Simulation summary

| compound | system | theory | remark | segregation energy from the film's middle (negative if favorable) [eV per Y] |
|---|---|---|---|---|
| a free-standing (001) film of 6 cation layers cut from polar orthorhombic (Pca21) Hf0.5Zr0.5O2 | polar axis c, Hf and Zr in alternate planes, 1×2 cell, with 2 × (OH⁻ added on the positive face and H⁺ added on the negative face), doped with 1 Y for Hf and 1 interstitial H per 53 Å² cell, dopants in the outermost cation layer at the polarization's negative face | one-shot HSE06 on r2SCAN+rVV10 orbitals and geometries | the same calculation in r2SCAN+rVV10 missed its lab check | -1.610 |
| freestanding (110)-oriented rutile TiO$_{2}$ (P42/mnm) film 6 cation layers thick | bare 2×1 supercell of 38 Å² with 1 Y substituting for Ti and 1 interstitial H, dopants in the surface cation layer | PBEsol on r2SCAN+rVV10 geometries | the same calculation in r2SCAN+rVV10 missed its lab check | -0.523 |
| a free-standing (-111) film of 6 cation layers cut from monoclinic (P21/c) ZrO2 | with 2 H2O taken up on each face, doped with 2 Y for Zr and 1 O vacancy per 44 Å² cell, dopants in the second cation layer | LDA on r2SCAN+rVV10 geometries | the same calculation in r2SCAN+rVV10 missed its lab check | -0.229 |
| freestanding (001)-oriented antipolar Pbca HfO$_{2}$ thin film with a thickness of 6 cation layers | indexed with a = 10.0 Å, b = 5.2 Å, c = 5.0 Å, no adsorbates, Y-doped in the first cation layer, 2 Y on Hf sites and 1 O vacancy per 52 Å² cell | r2SCAN+rVV10 | this method missed its lab check; includes a rearrangement of a face with the dopants in the middle | -0.706 |